- Si substituting for Ti at the coincidence interface of C54 TiSi2(001) with Ti-terminated TiN(111), substituting on the most open Ti site, one antisite atom per 1.38 nm², matched at 7:19 surface cells, rotated by 4.2°, TiN strained by -3.1% and -3.6%, with a the shortest axis and c the longest: r2SCAN meta-GGA (remark: not checked against measurements; an idealized interface, with no sites tried inside the TiN; the host has moments that may be an artifact; the interface was relaxed in a higher electronic state) segregation energy E_seg (zero: solute substituting in bulk TiSi2, negative: bound) -3.30 eV
- tetragonal (P42/nmc) HfO2 with Gd on 3.12% of the cation sites and Ta on 3.12% of the cation sites, stress-free, one quasi-random Hf30GdTaO64 cell: r2SCAN+rVV10 (remark: the atoms moved further after the cell was relaxed, which leaves some stress) effective coordination number around Gd 7.7, mean bond length around Gd 2.325 Å, effective coordination number around Hf 6.5, mean bond length around Hf 2.130 Å, effective coordination number around Ta 5.4, mean bond length around Ta 1.986 Å
- gaseous PMe2Br: PBE0-D3(BJ) P-C internuclear separation (center-ligand) 1.833 Å, P-Br internuclear separation (center-ligand) 2.245 Å, partial charge on the central P from IAO population analysis 0.57 e, net atomic charge of the central phosphorus atom by Bader partitioning 1.40 e
- gas-phase dissociative ionization e⁻ + SeMe(NCO) → SeMe + NCO⁺ + 2 e⁻: PBE0-D3(BJ)//ωB97X-D3(BJ) (remark: not checked against measurements) thermochemical reaction threshold ΔE(0 K) 14.35 eV
- Si (silicon), substitutional Pt impurity, net spin 0 μB at charge 0 and 1 μB at charge -1: HSE06 hybrid DFT (remark: the spin is unsure) offset ΔQ of the potential energy curve minima for charge states 0 and -1 2.49 amu^½ Å, peak atomic displacement for the 0/-1 charge-state pair 0.15 Å
- Ta-site Rh in amorphous Ta50C25N25, mean over sites: RPBE on r2SCAN geometries (remark: not checked against measurements; a learned potential made the glass; sites were chosen for an easy hop of the host's atom) impurity–vacancy binding energy with a neighboring V_Ta (positive values mean attraction) -0.52 eV
- clean amorphous Al2O3 surface, top Al atom (originally bonded to 3 O) carrying 3 HCOO (the surface has 3 H on its O atoms), 1.11 nm² cell: r2SCAN+rVV10 (remark: one patch of a glass that a learned potential made) Bader charge of the Al atom 2.61 e, Σq_Bader over the ligands -2.63 e, Δz(Al), outward positive 0.83 Å, shortest bond length between the Al atom and the surface 1.84 Å, number of bonds still linking the Al atom to the surface 3
- reaction 3 MoO2F2(g) + 4 CO(g) → Mo(s) + 2 MoOF3(g) + 4 CO2(g): ωB97M(2) with measured sublimation enthalpies (remark: the same calculation in ωB97M-V missed its lab check) ΔH_298K for the reaction -1.28 eV
- sinoite (disilicon dinitride oxide), Al atom occupying a Si lattice site, net spin 1 μB at charge 0 and 0 μB at charge -1: DD-r2SCAN (remark: the carrier changes its orbital on the way; from an extrapolated curve; such barriers missed their lab check, and real ones can be far lower) classical hole-capture energy barrier from the crossing of the configuration-coordinate curves, initial charge -1 0.09 eV
- Pt(111) at a terrace loading of 3.7 Br/nm², etch step *PtBr + *Br → PtBr2(g) (the Pt is an adatom, and takes Br from the terrace), 1.07 nm² cell: r2SCAN+rVV10 (remark: not checked against measurements; its electronic state is in doubt) energy of reaction forming the adsorbed product, lowest-energy structure found -0.55 eV
- pristine W(110) compared to a-SiO2 with a surface OH density of 4.1 per nm², initial uptake of (diisopropylamino)silane after the inhibitor aniline (100 Pa; a full layer wherever it stays), precursor at 10 Pa: transition-state theory on r2SCAN+rVV10 (no better than guessing on published processes) (remark: this method missed its lab check on sticking probabilities; first steps on ideal surfaces, not a film's selectivity; one patch of a glass that a learned potential made; the reference surface relaxed to a lower form; the slab has a lower form; this approach missed its lab check on selectivity; uptake on W(110) may be too high) log10 of the uptake rate ratio of W(110) to SiO2 at 150 °C 0.0, log10 of the uptake rate ratio of W(110) to SiO2 at 250 °C 0.4, log10 of the uptake rate ratio of W(110) to SiO2 at 350 °C 1.2
- dissociation of adsorbed Ru(CH2CHCHCH2) into adsorbed Ru(CH2CHCHCH) and H on Ru(0001): harmonic transition-state theory on optB88-vdW//rev-vdW-DF2 (remark: the same calculation in rev-vdW-DF2 missed its lab check on barriers) log10(kf/s⁻¹) at 200 °C 10.1, log10(kf/s⁻¹) at 300 °C 10.6, log10(kf/s⁻¹) at 400 °C 11.0, log10 of the reverse reaction rate per site in s⁻¹ at unit coverages and 300 °C 7.7
- Pt(MeCp)Me3 adsorbed on Ir(111), with a quarter layer of O in fcc hollows (2×2), coverage 0.98 per nm², intact: rev-vdW-DF2 (remark: not checked against measurements) adsorption energy E_ads (negative = exothermic) -1.20 eV
- a-InGaZnO4 at a low density of 5.24 g/cm³, Ga atom (bonded to 4 O; 3.75 Å from the defect) at interstitial H (charge +1; as a hydroxyl; nearest metals In at 2.6 Å, In at 2.7 Å, Ga at 3.0 Å, Ga at 3.1 Å and Zn at 3.1 Å): LAK on r2SCAN geometries (remark: such values missed their lab check; a learned potential made the glass) C_Q (e²qQ/h) of ⁷¹Ga 18.8 MHz
- gas-phase reaction Ti(N(CH3)2)3Cp → Ti(CH3NCH2)(N(CH3)2)Cp + HN(CH3)2: RPBE//PBE0-D3(BJ) (remark: the same calculation in ωB97M-V missed its lab check on main-group barriers) ΔH‡_298 (single step) 111.4 kJ/mol
- CH3N(C)CHC* → CH3NC* + CHC* on Al/Co-terminated CoAl(110): rev-vdW-DF2 (remark: this method missed its lab check; the program warned about an electronic state; a much lower path may exist) ETS − EIS, with the adsorbed reactant as initial state 1.44 eV
- amorphous indium gallium zinc oxide with an atomic ratio of In:Ga:Zn = 2:1:1, O atom (neighbours Zn at 1.87 Å (which has 4 O), In at 2.16 Å (6 O), In at 2.25 Å (5 O), In at 2.26 Å (5 O); 2.75 Å from the defect) at an O vacancy (charge +2; the missing O was bonded to 3 In and 1 Zn; nearest metals In at 2.2 Å, In at 2.2 Å, In at 2.4 Å, Zn at 2.9 Å and In at 3.6 Å), 1 eV broadening, energy scale calibrated to ZnO's measured peak: r2SCAN with half a core hole (remark: not checked against measurements; a learned potential made the glass; includes a lasting rearrangement of the glass) peak absorption cross section at the oxygen K edge (1st peak out of 4) 1.14 Mb, O K-edge absorption cross section at the 2nd of 4 peaks 0.86 Mb, O K-edge NEXAFS cross section at the 3rd of 4 maxima 0.57 Mb, O K-edge NEXAFS peak height (absolute cross section, 4th of 4 peaks) 0.59 Mb
- the gas-phase ion-pair formation e⁻ + Ta(SH)4 → Ta(SH)3⁺ + SH⁻ + e⁻: CCSD(T)//ωB97X-D3(BJ) (remark: not checked against measurements) thermochemical reaction threshold ΔE(0 K) 8.47 eV
- amorphous SiO2 surface with 4.1 OH groups per nm², band of the symmetric C-H stretch of CH2 bonded to two C (mixed with the symmetric C-H stretch of CH3 bonded to O; one mode per cell) at the reacting site after the step O-H* + Si(nPr)(OMe)3 → O-Si(nPr)(OMe)2* + MeOH, 1.5 nm² cell: GGA-PBEsol (remark: not checked against measurements; one small patch, and a learned potential made the glass; the product may have lower forms) IR intensity per cell with the field normal to the surface 6.7 km/mol
- bare C54-phase TiSi2(001), F atom (bonded to C, and to Ti of the surface) of intact adsorbed CHF3, coverage 0.64 per nm²: PBEsol ΔSCF on r2SCAN+rVV10 geometries (remark: not checked against measurements; the thin slab distorts; the surface is metastable, as it has a lower form) F 1s CLS vs. C-bonded F in gas-phase CHF3 (WF of the adsorbate-free surface added) -2.05 eV
- a free-standing (011) film of 8 cation layers cut from polar orthorhombic (Pca21) Hf0.5Zr0.5O2, polar axis c, Hf and Zr in alternate planes, with 2 × (F⁻ added on the positive face and O replaced by F on the negative face) per 37 Å² cell, faces named by its polarization as cut: r2SCAN+rVV10 (remark: not checked against measurements; the film left that phase as it relaxed, and what it became depends on the search) cation Bader charge averaged over cation layer 1 (layer 1 at the positive polar face) 2.64 e, cation Bader charge averaged over cation layer 2 (layer 1 at the positive polar face) 2.67 e, cation Bader charge averaged over cation layer 3 (layer 1 at the positive polar face) 2.66 e, cation Bader charge averaged over cation layer 4 (layer 1 at the positive polar face) 2.67 e, cation Bader charge averaged over cation layer 5 (layer 1 at the positive polar face) 2.67 e, cation Bader charge averaged over cation layer 6 (layer 1 at the positive polar face) 2.66 e
- amorphous indium gallium zinc oxide with an atomic ratio of In:Ga:Zn = 1:1:4, O atom (neighbours Ga at 1.84 Å (which has 4 O), Zn at 1.92 Å (5 O), Zn at 1.95 Å (4 O)), defect-free, quenched sample 3, 1 eV broadening, energy scale calibrated to ZnO's measured peak: r2SCAN with a full core hole (remark: not checked against measurements; a learned potential made the glass) peak absorption cross section at the oxygen K edge (1st peak out of 3) 0.91 Mb, O K-edge absorption cross section at the 2nd of 3 peaks 0.83 Mb, O K-edge NEXAFS cross section at the 3rd of 3 maxima 0.44 Mb
- Ga vacancy near the interface of Al2O3 on GaN(0001), 4.2 Å into the GaN from interface 2, the N face, (000-1), of GaN against Al2O3, at a site bonded to 4 N, Fermi level at the VBM of GaN, against α-Ga: HSE06 hybrid DFT (remark: one site in one model; a broken-symmetry spin state; a hybrid's energy for a metal is a doubtful reference; not checked against measurements) formation energy (q = +1) 7.12 eV
- aminated monoclinic HfO2(001) with 3.8 × 10¹⁴ cm⁻² bridging NH2 and 3.8 × 10¹⁴ cm⁻² bridging OH, reaction NH2* + BuSH → SBu* + NH3 (BuSH = butanethiol), 1.06 nm² cell: r2SCAN+rVV10 (remark: the slab has a lower form) d_Hf-S (new bond, product state) 2.60 Å